Simulation summary

Formula & Symmetry & Case & Theory & Remark & Result \\
\hline
reaction Mo((CH3)3CN)2(N(CH3)2)2* → Mo((CH3)3CN)2(N(CH3)2)* + N(CH3)2* on Si-terminated tetragonal MoSi2(112) precovered with 15.7 Si per nm² & - & cell cross-section 1.65 nm^2 & RPBE//rev-vdW-DF2 & the surface itself rearranges; the layer rearranges into a lower form than its reference; the search may have missed a lower arrangement of the layer; the layer is metastable & reaction barrier measured from the adsorbed reactant 0.41 eV; energy of the activated complex relative to the reactant in the gas phase 0.04 eV \\
tantalum disilicide & P6$_{2}$22, no. 180 & W replacing Ta at a stacking fault with (0001) fault plane, 1/6[2$\bar{1}$$\bar{1}$0] translation across the fault plane & PBEsol on r2SCAN geometries & not checked against measurements & E$_{seg}$ at the site nearest the fault plane, negative for binding -0.001 eV; ΔE$_{seg}$ (most favorable site near the fault, negative = segregation favored) -0.076 eV \\
ligand substitution reaction [In(NH$_{3}$)$_{4}$(H$_{2}$O)$_{2}$]³⁺ + NH$_{3}$ → [In(NH$_{3}$)$_{5}$(H$_{2}$O)]³⁺ + H$_{2}$O in water & - & - & r2SCAN-D4/SMD//B3LYP-D4 with no outer waters & the same calculation in ωB97M-V/SMD missed its lab check; the method's mean absolute error on like measurements is 8.8 log units & log10 of the stability constant at 25 °C 4.1 \\
amorphous InGaZnO4 (cooled at 3 K/ps) & - & In atom (bonded to 6 O at 2.11 to 2.39 Å), defect-free, quenched sample 3 & r2SCAN with semicore states & such values missed their lab check, which had only other elements; a learned potential made the glass; the sign means little, as η is near 1 & indium-115 quadrupolar coupling C_Q 220 MHz \\
metal-ferroelectric-metal stack of (001)-oriented P4mm KNbO$_{3}$ and Au(001) electrodes at zero bias & - & 17 cation planes thick, ending in KO, fcc Au strained to fit the film, abrupt single-domain model, planes counted from the interface that the polarization points away from & r2SCAN+rVV10 & not checked against measurements & polar cation–anion off-centring along the film normal in cation layer 7 0.08 Å; polar cation–anion off-centring along the film normal in cation layer 8 0.13 Å; polar cation–anion off-centring along the film normal in cation layer 9 0.08 Å; polar cation–anion off-centring along the film normal in cation layer 10 0.13 Å; polar cation–anion off-centring along the film normal in cation layer 11 0.08 Å; polar cation–anion off-centring along the film normal in cation layer 12 0.13 Å \\
Ge cluster model Ge(GeH$_{3}$)$_{3}$-GeH$_{3}$ undergoing Ge-Ge oxidation by HO$_{2}$⁻ in water & - & concerted oxidation pathway, an alternative to the lowest one located, 3 additional explicit waters, etchant concentration 1 mol/L & ωB97M-V/SMD//B3LYP-D4 & this method missed its lab check; ωB97M-V's barriers for Ge and SiGe are far above those from measured etch rates & effective activation Gibbs energy at 25 °C (maximum rise above the lowest preceding minimum, reactants included) 118.5 kJ mol⁻¹ \\
otherwise H-terminated AlN(0001) & - & reaction H2(g) + C2H5* → H* + C2H6(g) (exchange with a surface group; the molecule's H atom bonds to the surface group's C atom, and the rest of the molecule stays on the surface) at a surface Al atom, 0.75 ML H coverage, H on an adjacent Al, 1.00 nm² surface cell & ωB97M-V//r2SCAN+rVV10 & not checked against measurements; the saddle covers only part of the step & activation barrier from the adsorbed state 1.30 eV; ΔE$_{TS}$ with reactants at infinite separation as reference 0.90 eV; ΔE‡_rev (referenced to an intermediate) 1.46 eV \\
4H-silicon carbide & - & O interstitial complexed with the N interstitial, 4H polytype, charge state +2, S = 1/2, approximately Cs symmetry & PBEsol on HSE06 geometries & - & N↑ − N↓ summed over all C atoms 0.51 electrons; N↑ − N↓ summed over all N atoms 0.26 electrons; N↑ − N↓ summed over all O atoms 0.02 electrons; N↑ − N↓ summed over all Si atoms 0.22 electrons \\
gaseous Mn(OAc)2⁻ & - & septet, anion of: bis(acetato)manganese & ωB97X-D3(BJ) & a ground state's spin is unsure & energy of zero-point vibrations 2.761 eV \\
isolated Ge⁰–W⁰ atom pair & - & lowest-energy electronic solution found, vs. two non-interacting atoms & scalar-relativistic PBE0 & not checked against measurements; lacks spin-orbit coupling, which matters here & interaction energy ΔE$_{int}$ at 1.6 Å 10.14 eV; interaction energy ΔE$_{int}$ at 1.8 Å 2.172 eV; interaction energy ΔE$_{int}$ at 2 Å -0.955 eV; interaction energy ΔE$_{int}$ at 2.2 Å -2.214 eV \\
Al1 C3 Y3 & Pmma, no. 51 & relaxed using the r2SCAN functional, b the shortest axis and c the longest & r2SCAN + SOC & without dispersion, so weakly bound layers or chains may lie too far apart & a-axis ρ₀λ figure of merit in the constant-mean-free-path approximation 20.4 ×10⁻¹⁶ Ω m²; ρ₀λ product along b (constant mean free path approximation) 19.5 ×10⁻¹⁶ Ω m²; ρλ along the c axis at constant λ 45.8 ×10⁻¹⁶ Ω m²; ρ·λ (constant-MFP model, with ρ taken as 3/Tr σ) 24.6 ×10⁻¹⁶ Ω m² \\
e + SeO$_{2}$F → O + SeOF+ + 2e (dissociative ionization, gas phase) & - & - & CCSD(T)//ωB97X-D3(BJ) & not checked against measurements & thermochemical threshold at 0 K 12.23 eV \\
a-TiO$_{2}$ slab with 4.1 surface OH per nm² & - & H2 adsorbed on a full inhibitor layer of butanethiol (bound by BuSH + OH* → C4H9S* + H2O; 2.7 per nm²), simulation cell cross-section 1.46 nm² & ωB97M-V//r2SCAN+rVV10 & r2SCAN+rVV10 missed its lab check on layers' densities and losses; one patch of a glass that a learned potential made & ΔE$_{ads}$ for the molecularly adsorbed state (negative = stable) -0.11 eV \\
Zn-Hf co-doped wurtzite AlN with 16.7% Zn and 16.7% Hf on the cation sites & - & (0001) film, -1% biaxial strain, one Al$_{32}$Zn$_{8}$Hf$_{8}$N$_{48}$ SQS & DFT (LDA) & the same calculation in r2SCAN+rVV10 missed its lab check & ion-clamped dielectric constant perpendicular to c 5.47; ε∞ (E ∥ c) 5.73 \\
titanium mononitride & Fm$\bar{3}$m, no. 225 & stretched equally in all directions within (110), thickness unconstrained & DFT-r2SCAN & run without spin, though a magnetic state lies lower at the highest stress; past the first instability in r2SCAN & stored elastic energy when biaxially strained by 22% 1151.2 meV per atom; stored elastic energy when biaxially strained by 24% 1315.0 meV per atom; stored elastic energy when biaxially strained by 26% 1479.1 meV per atom; stored elastic energy when biaxially strained by 28% 1641.6 meV per atom \\
amorphous In-Ga-Zn oxide (In:Ga:Zn = 5:1:6) & - & Zn atom (bonded to 5 O at 1.97 to 2.10 Å), defect-free, quenched sample 4 & LAK on r2SCAN geometries & such values missed their lab check; a learned potential made the glass; the sign means little, as η is near 1 & electric quadrupole interaction constant C_Q(⁶⁷Zn) 21.9 MHz \\